Calculations on Hf1 S1 Se5 Sn2 [P3m1, #156] with r2SCAN (remark: doubtful: it includes the strain energy of another functional's geometry) yield an E_f of -0.8 eV/atom.